Computed values

Crystal  System  Theory  Remark  Infrared intensity per cell, sum of the two in-plane polarizations [km/mol]
α-cristobalite SiO2(101) with 4.9 single silanols per nm²  band of the Si-O stretch of O bonded to Hf and Si (mixed with the Hf-O stretch of O bonded to Hf and Si; one mode per cell) at the reacting site before the step Hf-O-H* + Hf(NMe2)4 → Hf-O-Hf(NMe2)3* + HNMe2 (earlier: HfCl4 binds at O-H and loses Cl as HCl, then H2O replaces the grafted group's Cl with OH, releasing HCl (three times)), 1.6 nm² cell  GGA-PBEsol  not checked against measurements; rough, from few k-points  34